First-principles data

- Al7NAs6 (R3m, rhombohedral): DFT (r2SCAN) m_e* 0.19 m0
- Ga3Se2S (P3m1, trigonal): MS2 m_e* 0.23 m0
- Cs2KGaF6 (Fm-3m), +1% uniaxial strain along [001]: DFT-PBEsol m_e* 0.48 m0
- YGeTaO6 (P312, trigonal): N12 m_e* 0.71 m0
- Ba3SrGe2O8 (Amm2, orthorhombic), +1.5% shear strain between [100] and [010]: DFT-PBEsol m_e* 0.42 m0
- KAg2PCl6 (R3, rhombohedral): DFT (r2SCAN) (remark: doubtful: it relaxed to a cell whose proportions differ from the given one's by over 8%) m_e* 1.65 m0
- CuAl3As2Se2 (P-4m2, tetragonal): DFT (LDA) m_e* 0.13 m0
- C28H24N2O4S4 (P-1, triclinic): r²SCAN+D3(BJ) m_e* 2.21 m0
- LiTlBr2Cl2 (Cm, monoclinic): DFT (LDA) m_e* 0.40 m0
- C5H4Cl2OS2 (C2/c): r²SCAN+D3(BJ) m_e* 1.62 m0
- α-GeSe: TM m_e* 0.26 m0
- MgAl2O4 (R3m, rhombohedral), -3.6% uniaxial strain along [11-20], other dimensions held: DFT-PBEsol m_e* 0.43 m0
- C3H5N3O8 (Cmc2_1, orthorhombic): r²SCAN+D3(BJ) (remark: doubtful) m_e* 6.68 m0
- Ag2CaCl4 (C2/m, monoclinic): DFT-PBEsol m_e* 0.41 m0
- Cs2NaSbClF5 (I4mm, tetragonal): DFT-PBEsol (remark: doubtful) m_e* 3.83 m0
- Rb2K2CdBi2 (R-3m, rhombohedral), +1% biaxial strain in the (10-10) plane: DFT-PBEsol m_e* 0.17 m0